Simulation summary

compound & symmetry & system & functional & result \\
\hline
GeSi$_{2}$O$_{6}$ & C222, #21 & (100) in-plane biaxial strain of +2%, no out-of-plane cell relaxation & DFT-PBEsol & avg. NN distance r$_{NN}$ 1.653 Å \\
SnHfSi$_{2}$O$_{8}$ & Imm2, #44 & at the lattice parameters of SnGeSi$_{2}$O$_{8}$ & DFT-r2SCAN & avg. NN distance r$_{NN}$ 1.766 Å; average of the 6 shortest interatomic distances from the Hf site 1.990 Å \\